First-principles data

Mo₃TiSSe₇ (space group Cm), under 2 GPa pressure / LDA / DOS near EF (about ±0.4 eV) 0.355 states/eV per atom
CoAuNa₂O₄ (space group Pm), under 8 GPa pressure / LMBJ / net magnetization 0.00 μB per atom
pyrite-type GeN₂ (space group Pa3̄) / evGW@r²SCAN / calculated E_gap 4.41 eV
WHfCN (space group P3m1) / OFR2 / DOS near EF (about ±0.2 eV) 0.325 states/eV per atom
PdRhO₂ delafossite, ε_[0001] = -0.8%, uniaxial / r2SCAN / avg. transverse strain εT 0.354 %
LaAlF6 (space group Fm-3m), +1% uniaxial strain along [110] / CHGNet 0.3.0 (machine-learned potential) / volume per atom 18.0 Å^3/atom
AgCs₂Cl (space group Cmcm) / r2SCAN / lowest Γ-point phonon frequency excluding acoustic modes (imaginary reported as negative) 17.11 cm-1
Be₃Hg₂SnSe₆ (space group C2) / r2SCAN / CBM effective mass 0.52 mₑ